Simulation summary

Q: What does DFT-r2SCAN give for tetragonal Sc2Fe2Ba3As2O5 [I4/mmm]?
A: The formation energy from the elements is -2.5 eV atom⁻¹.

Q: What does r2SCAN+U give for SrFe2O5 [Pbam]?
A: The formation energy from the elements is -1.8 eV atom⁻¹.